DFT results

Mg2Ta2VO8 [C2/c] / r²SCAN+U and HSE06 / strongest IR peak position: 479 1/cm / integrated molar absorption coefficient of the strongest IR band: 1567 km/mol / total intensity of the IR-active modes: 11295 km/mol / highest LO frequency of the IR-active modes: 859 1/cm